With DFT (PBEsol), we obtain for C3Si5 (Cm) a calculated band gap Eg of 0.00 eV.
With PET-OMAD-S (machine-learned potential), we obtain for InO3Sc (R32) an atomic volume of 12.2 Å³/atom.
With DFT (PBE), we obtain for B3GaP4 (P-43m) a Hill-averaged shear modulus GH of 110.6 GPa, a Hill-averaged Young's modulus of 258.9 GPa, an elastic stiffness c11 of 251.8 GPa, an elastic stiffness c12 of 70.59 GPa and an elastic stiffness c44 of 126.3 GPa.
Calculations on MgPb2Sn3S6 (P4/mmm) with DFT (PBE) yield an atomic volume of 24.9 Å³/atom.
Calculations on Zn5S3Se2 (R3m) (+3% shear strain between [11-20] and [1-100]) with DFT (PBEsol) yield a nearest-neighbor distance averaged over all atoms of 2.349 Å, a shortest S–neighbor distance in the first coordination shell of 2.315 Å and a maximum first-shell S–neighbour separation r_max of 2.358 Å.
Calculations on lutetium tantalate (P2/c) ((001) in-plane biaxial strain of -3%) with DFT (PBE) (remark: doubtful) yield a strain energy Es of 18.57 meV/atom.
With SevenNet-0 (machine-learned potential), we obtain for C2Co3Ni (Pm) a Hill-averaged shear modulus GH of 57.00 GPa and a Hill-averaged Young's modulus of 159.8 GPa.
Calculations on Ba3Cr2O9Ti (P6_3/mmc) with PBE+U yield a heat of formation of -2.90 eV atom⁻¹.
With DFT (PBE), we obtain for C2Ge3Si4Sn (Cm) (+1% uniaxial strain parallel to [001]) a maximum first-shell Sn–neighbour separation r_max of 2.249 Å and a ⟨ε⊥⟩ of -0.201 %.
Calculations on In2B4N5P (P3m1) with rVV10 yield a density of states within about 0.4 eV of the Fermi energy of 0.329 states/eV per atom.
Calculations on cuprostibite (dicopper antimonide) ((001) in-plane biaxial strain of -1.5%) with PET-OMAD-S (machine-learned potential) yield a strain energy Es of 2.886 meV/atom and a mean in-plane stress (negative in compression) of -1.993 GPa.
Calculations on Al2As2GaN (P3m1) with PET-OMAD-S (machine-learned potential) yield an atomic volume of 18.2 Å³/atom.